First-principles data

We ran r²SCAN on Ga2AlSb3 (F222) and found that its calculated band gap is 0.00 eV.
We ran LDA+U on PtO2F2 (P-1) and found that its calculated band gap is 1.05 eV.